Calculated properties

1. Nb₂InScO₈ (space group P2, #3): DFT (LDA) alloy formation enthalpy from the P2/c parent compounds InNbO₄ and ScNbO₄ 4.829 meV per atom